{"formula": "Pd3Zr5H", "sg": "P6_3/mcm, no. 193", "xc": "r²SCAN", "total magnetic moment per atom [Bohr magnetons per atom]": 0.00}